Q: What does DFT (r2SCAN) give for the Si_Al–H_i complex in AlAs (aluminum arsenide) (in its lowest form at each charge) (remark: the pair may not be bound; not checked against measurements)?
A: The minimum eigenvalue of the elastic dipole tensor P(q = +2), electron chemical potential at the VBM (positive for a defect that expands the host) is 2.3 eV, the second-largest principal value of the elastic dipole tensor P_ij at q = +2 with the Fermi level at the valence band edge (positive sign for expansion) is 2.4 eV and the largest principal value of the elastic dipole tensor in charge state +2 with the Fermi level at the VBM (positive for lattice expansion) is 5.8 eV.

Q: What does optB88-vdW on rev-vdW-DF2 geometries give for an ordered monolayer of the sulfonic acid C12H26O3S (R-SO3H → RSO3* + H*, R = dodecyl, H* on a surface anion) on pristine m-WO3(001) (1.84 molecules per nm², 1 per cell) (remark: not checked against measurements; protons moved, so the layer isn't quite the equation's product)?
A: The reaction energy per molecule relative to the uncoated surface and gas-phase molecules (negative = favorable) is -2.60 eV.

Q: What does r²SCAN with HSE06 band edges give for the point defect N_i in MgO (magnesium oxide) (remark: a lower state may be missing; the guest may have taken a host atom's site; a charge may not be stable; a further charge may be stable)?
A: The lowest thermodynamically stable charge state is -3 e.

Task: estimate the RPBE result for the Σ11 (7 7 10)/(1 1 14)[1-10] asymmetric tilt grain boundary in bcc W (remark: not checked against measurements).
Answer: work of separation, W_sep 4.65 J/m^2

Task: estimate the DLPNO-CCSD(T)/CBS//B3LYP-D4 plus ωB97M-V/SMD solvation result for the aq. reaction producing SiF(OH)2(SiH3) + SiH4 from H2O + SiF(OH)(SiH3)2 (undissociated molecules at 1 mol/L in pure water, no explicit solvent) (remark: checked against only a few measurements).
Answer: change in Gibbs energy on reaction at 25 °C -125.1 kJ/mol

Q: What does CCSD(T)//ωB97X-D3(BJ) give for the gas-phase dissociative ionization e⁻ + WF4Cl → WF3Cl + F⁺ + 2 e⁻ (remark: not checked against measurements; a ground state's spin is unsure)?
A: The thermodynamic energy threshold E_thr at 0 K is 22.08 eV.

Task: estimate the HSE06 on r²SCAN geometries result for an O atom (bonded to 3 In and 1 Zn; to 2 In and 2 Zn without the defect; 2.52 Å from the defect) at an O vacancy holding one H (charge -1; as H on metal; the missing O was bonded to 3 In and 1 Zn; nearest metals In at 1.8 Å, In at 2.0 Å, Zn at 2.1 Å, In at 3.2 Å and In at 3.4 Å) in amorphous In-Zn mixed oxide with a molar In-to-Zn ratio of 2:1 (remark: such values missed their lab check; a learned potential made the glass; it may ionize in a larger cell; metals trap two of the electrons, and in HSE06 such forms are almost never as stable as charge +1; includes a lasting rearrangement of the glass).
Answer: electric quadrupole coupling constant C_Q of the O-17 nucleus 2.95 MHz

Task: estimate the transition-state theory on ωB97M-V//r²SCAN+rVV10 result for HfCl4 adsorbed on a full inhibitor layer of HCOOH (bound by HCOOH + NH2* → CHO2* + NH3; 4.3 per nm²), less one molecule per cell, on amorphous Si3N4 with 4.3 NH2 and 4.3 NH per nm² (1.16 nm² cell, gas at 10 Pa) (remark: not checked against measurements; one patch of a glass that a learned potential made; the slab has a lower form; with estimated vibrations).
Answer: log10(θ) at adsorption-desorption equilibrium for the intact molecule, 250 °C, reactions ignored 0.0

Q: What does (RPA+rSE)@PBEsol//r²SCAN+rVV10 give for the reaction HCl(g) → HCl(surface, split or whole) on HCl-modified hydroxylated α-quartz SiO2(0001), starting from 9.7 geminal silanols per nm² and adsorbing 1.4 HCl per nm² (1.44 nm² cell) (remark: not checked against measurements)?
A: The mean energy change of the reaction on going from zero to this coverage is -0.21 eV.

Task: estimate the HSE06 (partly with r²SCAN force constants) + T-matrix and Boltzmann transport result for the point defect Cd_C in cubic C (carbon) in Fd-3m, cubic (charge -2, no free-carrier scattering, 1e20 defects/cm³) (remark: the same calculation in r2SCAN missed its lab check on dopants that give free carriers; from a small supercell, whose images affect the defect strongly).
Answer: average defect scattering rate of 4 THz phonons from mass contrast alone 4.9 ns⁻¹, average defect scattering rate of 6 THz phonons from mass contrast alone 73 ns⁻¹, average defect scattering rate of 8 THz phonons from mass contrast alone 920 ns⁻¹, average defect scattering rate of 12 THz phonons from mass contrast alone 120 ns⁻¹, average defect scattering rate of 16 THz phonons from mass contrast alone 63 ns⁻¹ and average defect scattering rate of 24 THz phonons from mass contrast alone 75 ns⁻¹

Q: What does HISS + transition-state theory with r²SCAN prefactors give for interstitial H in amorphous In-Ga oxide (In:Ga = 3:1) (180-atom sample no. 8) (remark: a learned potential made the glass; the activation energy is too high, to judge by measurements)?
A: The log10 D (cm²/s) at 100 °C, q = +1 is -22.9, the log10 D (cm²/s) at 200 °C, q = +1 is -18.4, the log10 D (cm²/s) at 300 °C, q = +1 is -15.4 and the log10 D (cm²/s) at 400 °C, q = +1 is -13.3.

Q: What does ωB97X-D3(BJ) give for gaseous Ru(acac)⁻ (quintet, anion of: (acetylacetonato)ruthenium)?
A: The ZPVE is 3.031 eV.

Q: What does r²SCAN on r²SCAN+rVV10 geometries give for a Mo atom (in Cl3HMoO; bonded to O and 3 Cl, and to O of the surface) of the adsorbed product of the step O-MoCl4* + H2O → O-MoCl3(OH)* + HCl (earlier: MoCl5 binds at O-H and loses Cl as HCl) on hydroxyl-terminated α-Al2O3(0001) at a bridging OH coverage of 15.3 nm⁻² (coverage 0.73 per nm²) (remark: the product may have lower forms)?
A: The atoms-in-molecules (AIM) charge on Mo in the ground state is 2.27 e and the site-resolved Mo spin moment in the electronic ground state is 0.86 μB.

Q: What does ωB97X-D3(BJ) give for gaseous AuMe(N2)⁺ (doublet, cation of: (dinitrogen)(methyl)gold)?
A: The Au-C internuclear distance is 2.060 Å, the r(Au-N) (center to ligand) is 2.200 Å and the C–Au–N angle is 180 degrees.

Q: What does rev-vdW-DF2 give for adsorbed Rh(CH3C(CH2)CH3)F5 on the aluminum/rhodium-terminated (110) surface of RhAl (remark: some starts fell apart, so it may be short-lived)?
A: The adsorbate net charge from Bader charge analysis is -1.88 e, the ΔWF on adsorption, 1.77 nm² per adsorbate is -0.09 eV and the wavenumber of the stiffest harmonic adsorbate mode is 3110 cm-1.

Q: What does RPBE//rev-vdW-DF2 give for the decomposition of surface-bound Zn(N(CH3)2) to an adsorbed zinc atom and adsorbed N(CH3)2 on the molybdenum (110) surface (remark: this method puts whole depositions too far uphill)?
A: The Δ_rE for separately adsorbed species is -0.41 eV.

Q: What does DFT (r2SCAN) give for an O atom (bonded to 4 In at 2.12 to 2.36 Å) in amorphous In-Zn mixed oxide with a molar In-to-Zn ratio of 5:1 (defect-free, quenched sample 1) (remark: such values missed their lab check; a learned potential made the glass)?
A: The electric quadrupole coupling constant C_Q of the O-17 nucleus is 2.85 MHz and the η_Q is 0.68.

Q: What does PBE0-D3(BJ)//ωB97X-D3(BJ) give for the gas-phase ion-pair dissociation e⁻ + MoCl(NH2) → Mo(NH2)⁺ + Cl⁻ + e⁻ (remark: not checked against measurements)?
A: The thermodynamic energy threshold E_thr at 0 K is 7.67 eV.

Q: What does rev-vdW-DF2 give for the reaction CH3CH(CH2)OH* → CH3C(CH2)OH* + H* on Rh(111) (remark: this method missed its lab check)?
A: The reaction barrier measured from the adsorbed reactant is 0.55 eV.

Task: estimate the scalar-relativistic r²SCAN result for the palladium–iodine neutral-atom pair in isolation (lowest electronic state found).
Answer: energy of the HOMO with the atoms 1.4 Å apart -5.56 eV, energy of the HOMO with the atoms 1.5 Å apart -5.40 eV, energy of the HOMO with the atoms 1.6 Å apart -5.33 eV, energy of the HOMO with the atoms 1.8 Å apart -5.32 eV, energy of the HOMO with the atoms 2 Å apart -5.39 eV and energy of the HOMO with the atoms 2.2 Å apart -5.50 eV

Q: What does harmonic transition-state theory on RPBE//rev-vdW-DF2 give for the dissociation of SiI3OC(CH3)(CHC(CH3)(O))* into acac* and SiI3* on Si-terminated IrSi(011) (b < a < c setting) (acac: acetylacetonate) (remark: only an estimate, as no saddle converged; further bonds break past the saddle)?
A: The log10 of the reverse rate constant in s⁻¹ at 300 °C, per site at unit coverages is -2.5 and the log10 of the reactive sticking coefficient at 300 °C is -12.8.

Task: estimate the HSE06 on r²SCAN geometries result for an O atom (bonded to 2 Ga and 1 Zn; 3.47 Å from the defect) at an O vacancy holding one H (charge +1; as H on metal; the missing O was bonded to 2 Ga and 1 Zn; nearest metals Ga at 1.8 Å, Zn at 2.2 Å, Ga at 2.8 Å, Ga at 3.1 Å and Ga at 3.3 Å) in amorphous Ga-Zn mixed oxide with a molar Ga-to-Zn ratio of 2:1 (remark: such values missed their lab check; a learned potential made the glass; the sign means little, as η is near 1).
Answer: electric quadrupole coupling constant C_Q of the O-17 nucleus -4.61 MHz

Q: What does r²SCAN+rVV10 give for the ligand transfer F* + Si(CH3)3(NMe2) → NMe2* + SiF(CH3)3, which hands NMe2 to a top Zr atom (originally bonded to 6 F) on (100)-oriented β-ZrF4 surface (1.54 nm² cell)?
A: The q_TS(Zr) of the reacting atom (Bader) is 2.81 e, the q_TS(F) of the reacting atom (Bader) is -0.83 e, the q_TS(Si) of the reacting atom (Bader) is 2.94 e and the q_TS(N) of the reacting atom (Bader) is -1.25 e.

Q: What does transition-state theory on HSE06-D3(BJ)//r²SCAN+rVV10 give for the reaction O-H* + Hf(NMe2)4 → O-Hf(NMe2)3* + HNMe2 (Hf(NMe2)4 = tetrakis(dimethylamido)hafnium) at a full inhibitor layer of aniline (bound by aniline + OH* → C6H6N* + H2O; 4.2 per nm²), less one molecule per cell, on Cu2O(100) with 5.6×10¹⁴ cm⁻² bridging OH (copper native oxide model) (1.43 nm² cell, gas at 10 Pa) (remark: not checked against measurements; with estimated vibrations)?
A: The common logarithm of the net per-site reaction rate in s⁻¹ at 150 °C, competition from other reactions ignored is -15.6, the common logarithm of the net per-site reaction rate in s⁻¹ at 250 °C, competition from other reactions ignored is -13.8 and the common logarithm of the net per-site reaction rate in s⁻¹ at 350 °C, competition from other reactions ignored is -12.7.